{"compound": "4H-SiC with SiO2 films on its polar faces (model 3)", "system": "Si atom (bonded to 1 H at 1.48 Å and 3 C at 1.89 to 1.91 Å; 0.6 Å into the 4H-SiC from the interface at the Si face (0001) of 4H-SiC) in a stack", "method": "HSE06 ΔSCF", "remark": "atoms' shifts narrowly missed their lab check; one small model of the interface; the frozen core made Si's shifts 12% too large in test molecules", "core-level Si 2p binding-energy shift (relative to the mean line inside the 4H-SiC) [eV]": -0.06}
{"compound": "4H-SiC (11-20) surface with the remaining sites H-covered", "system": "reaction SiH3* → SiH2* + H* (decomposition of an adsorbed fragment; the group's H moves to a surface C atom that is bonded to its site) at two bonded surface atoms (Si-SiH3 and bare C), in-plane supercell area 1.07 nm²", "method": "r²SCAN+rVV10", "length of the new H-C bond in the product [Å]": 1.10}
{"compound": "elementary step BH* → B* + H* on Cl/Mo(110) (Cl precoverage 8.9 nm⁻²)", "system": "slab cell with a surface area of 1.12 nm²", "method": "optB88-vdW//rev-vdW-DF2", "remark": "the same calculation in rev-vdW-DF2 missed its lab check on clean surfaces' barriers; the surface itself rearranges; the layer rearranges into a higher form than its reference, and a lower one may exist; an adsorbed atom has sunk below the surface; the barrier may be too high, as the path starts above the reactants' lowest state", "reverse activation barrier from the separately adsorbed products [eV]": 0.83}
{"compound": "gaseous CrO2(OH)2", "system": "name: dihydroxodioxochromium", "method": "ωB97M-V without VV10//ωB97X-D3(BJ)", "remark": "not checked against measurements", "mean static electronic polarizability [Å³]": 7.25}
{"compound": "silanol-terminated SiO2 (α-cristobalite, (101) face) with 4.9 single ≡Si–OH sites per nm²", "system": "N atom (in C16H42N4Zr; bonded to H, 2 C and Zr; donating an H bond to O) of reacted Zr(NEt2)4 (turned into C16H42N4Zr (with H2 from the slab, on O)), at a coverage of 0.61/nm²", "method": "PBEsol ΔSCF on r²SCAN+rVV10 geometries", "remark": "not checked against measurements; other products may be lower", "core-level N 1s binding-energy shift (relative to N bonded to 2 C and Zr in gaseous Zr(NEt2)4) [eV]": 2.40}
{"compound": "amorphous indium gallium zinc oxide with an atomic ratio of In:Ga:Zn = 5:1:3", "system": "In atom (neighbours O at 2.09, 2.09, 2.12, 2.17 and 2.18 Å; nearest metal Zn at 3.21 Å), quenched sample no. 1, free of defects", "method": "r²SCAN ΔSCF", "remark": "not checked against measurements; a learned potential made the glass", "core-level In 3d binding-energy shift (relative to its element's mean in the defect-free film) [eV]": 0.10}
{"compound": "gas-phase reaction HfCpCl3 + SiH(NH2)3 → HfHCl3 + Si(NH2)3(cyclo[CHCHCHCHCH])", "system": "second reactant: a molecular model of a hydride on nitride; surface modeled: silicon nitride", "method": "r²SCAN-D4//ωB97X-D3(BJ)", "remark": "not checked against measurements", "reaction enthalpy at 298 K [kJ/mol]": 184.7}
{"compound": "tungsten", "space_group": "Im-3m", "system": "isolated 1.75 nm thick (100) slab, conduction along [001] at 300 K, 11 atomic planes thick", "method": "RPBE on rescaled r²SCAN geometries", "remark": "not checked against measurements", "ballistic conductance per width [G₀/nm]": 15.9, "ballistic conductance per cross-sectional area [×10¹⁵ S/m²]": 0.699, "ratio to the bulk's ballistic conductance per area": 0.776, "ratio to the bulk's conductivity (at the same constant relaxation time)": 0.386}
{"compound": "reaction Ni(tmeda)Cl2(g) + 5/6 Si3H8(g) → NiSi2(s) + tmeda(g) + 1/2 SiCl4(g) + 10/3 H2(g)", "system": "tmeda: tetramethylethylenediamine", "method": "ωB97M-V with measured sublimation enthalpies and rev-vdW-DF2's formation energy of the solid", "remark": "this method missed its lab check", "reaction enthalpy at 298 K [eV]": -2.06}
{"compound": "amorphous indium gallium zinc oxide with an atomic ratio of In:Ga:Zn = 1:3:2", "system": "Zn atom (bonded to 3 O; to 4 O without the defect; 1.80 Å from the defect) at an O vacancy (charge 0; the missing O was bonded to 2 Ga and 1 Zn; nearest metals Ga at 1.6 Å, Ga at 1.7 Å, Zn at 1.8 Å, Ga at 3.7 Å and Zn at 3.9 Å)", "method": "r²SCAN", "remark": "not checked against measurements; a learned potential made the glass; with the core hole its sign may differ", "initial-state Zn 1s binding-energy shift (relative to its element's mean in the defect-free film) [eV]": 0.78, "initial-state Zn 1s binding-energy shift (relative to the same atom without the defect) [eV]": 0.86}
{"compound": "an isolated pair of neutral Se and Os atoms", "system": "lowest electronic state found, classical scattering by the repulsive part of the potential, by centre-of-mass energy", "method": "scalar-relativistic Hartree-Fock", "remark": "not checked against measurements", "momentum-transfer cross section (at 100 eV) [Å²]": 4.85, "momentum-transfer cross section (at 300 eV) [Å²]": 3.14, "momentum-transfer cross section (at 1000 eV) [Å²]": 1.76, "momentum-transfer cross section (at 3000 eV) [Å²]": 0.982}
{"compound": "the gas-phase dissociative ionization e⁻ + HfOF2 → HfOF + F⁺ + 2 e⁻", "method": "CCSD(T)//ωB97X-D3(BJ)", "remark": "not checked against measurements", "thermochemical threshold energy at 0 K [eV]": 23.67}